Calculated properties

formula, case, theory, length of the new O-H bond in the product [Å]
α-quartz SiO2(0001) with a geminal silanol density of 9.7 nm⁻², "etch step (*O)Si(OH)3 + H2O(g) → *OH + Si(OH)4(g) (H2O breaking the last Si-O back bond; once the site has reacted with 1 H2O), 1.44 nm² supercell", r²SCAN+rVV10, 0.97